DFT results

Task: estimate the DFT-r2SCAN result for the (120) surface of MnAl$_2$GeN$_4$ (space group No. 31).
Answer: surface energy 2.02 J/m2

Q: What does DFT-r2SCAN give for the (0001) surface of HfInB (space group No. 164)?
A: The surface energy is 0.36 J/m2.

Q: What does DFT-r2SCAN give for the (101) surface of CaSn (space group No. 63)?
A: The surface energy is 0.60 J/m2.

Q: What does DFT-r2SCAN give for the (010) surface of Li$_4$ZnTeO$_6$ (space group No. 12)?
A: The surface energy is 0.63 J/m2.

Task: estimate the r²SCAN+rVV10 result for the (210) surface of antiperovskite Sr3SnO (space group Pm-3m).
Answer: surface energy 1.01 J/m2

Task: estimate the r²SCAN+rVV10 result for the (001) surface of Zn$_2$InNbN$_4$ (space group No. 121).
Answer: surface energy 1.88 J/m2

Q: What does DFT-r2SCAN give for the (011) surface of Zr8ZnAl5 (space group Cmmm)?
A: The surface energy is 2.02 J/m2.

Task: estimate the DFT-r2SCAN result for the (0001) surface of Ta$_3$Ge$_2$C$_2$ (space group No. 194).
Answer: surface energy 0.84 J/m2

Task: estimate the DFT-r2SCAN result for the (10$\bar{1}$1) surface of KIn$_3$Ta$_3$WO$_{12}$ (space group No. 166).
Answer: surface energy 0.86 J/m2

Task: estimate the DFT-r2SCAN result for the (010) surface of Mg2Cu (space group Fddd).
Answer: surface energy 1.12 J/m2

Task: estimate the DFT-r2SCAN result for the (11$\bar{2}$) surface of SrLa$_3$Cr$_2$Ru$_2$O$_{12}$ (space group No. 1).
Answer: surface energy 1.41 J/m2

Q: What does DFT-r2SCAN give for the (110) surface of TaPt$_2$ (space group No. 63)?
A: The surface energy is 2.44 J/m2.

Task: estimate the r²SCAN+rVV10 result for the (11-20) surface of BaLa2O4 (space group P63mc).
Answer: surface energy 1.02 J/m2

Q: What does DFT-r2SCAN give for the (310) surface of Tl2TiO3 (space group P21/m)?
A: The surface energy is 0.24 J/m2.

Task: estimate the r²SCAN+D4 result for the (01$\bar{1}$3) surface of AlTe$_3$ (space group No. 164) (remark: perhaps lowered by a distortion).
Answer: surface energy 0.18 J/m2

Q: What does DFT-r2SCAN give for the (012) surface of Nb$_3$VWReB$_4$ (space group No. 6)?
A: The surface energy is 3.19 J/m2.

Q: What does DFT-r2SCAN give for the (110) surface of B2 YZn (space group No. 221)?
A: The surface energy is 1.17 J/m2.

Task: estimate the DFT-r2SCAN result for the (001) surface of MgNi$_{26}$Pd$_2$In$_8$Ga$_3$N$_8$ (space group No. 6) (without spin polarization).
Answer: surface energy 0.92 J/m2

Task: estimate the r²SCAN+rVV10 result for the (211) surface of Cd$_{14}$SnTe$_{16}$ (space group No. 121) (remark: may be polar).
Answer: surface energy 0.45 J/m2

Task: estimate the DFT-r2SCAN result for the (010) surface of LaVO4 (space group Cmce).
Answer: surface energy 0.48 J/m2

Task: estimate the DFT-r2SCAN result for the (112) surface of FeCoAl$_2$ (space group No. 139).
Answer: surface energy 2.13 J/m2

Task: estimate the DFT-r2SCAN result for the (11$\bar{2}$0) surface of Sc$_5$Pd$_4$Pt$_5$ZnSn$_4$ (space group No. 160).
Answer: surface energy 1.21 J/m2

Q: What does r²SCAN+rVV10 give for the (111) surface of Bi$_2$S$_3$ (space group No. 206)?
A: The surface energy is 0.42 J/m2.

Task: estimate the DFT-r2SCAN result for the (001) surface of LaYI$_2$Cl$_4$ (space group No. 5).
Answer: surface energy 0.02 J/m2